Simulation summary

Crystal & Space group & Case & Theory & Formation energy at the VBM for charge state +1 [eV] & Formation energy at the VBM for charge state 0 [eV] & Formation energy at the VBM for charge state -1 [eV] & Formation energy at the VBM for charge state -2 [eV] \\
\hline
monoclinic Cd₂Na₃AsO₆ & C2/m & Oᵢ, at the chemical potential limit most favorable to the defect & r2SCAN with HSE06 band edges & 1.70 & 2.70 & 5.39 & 8.58 \\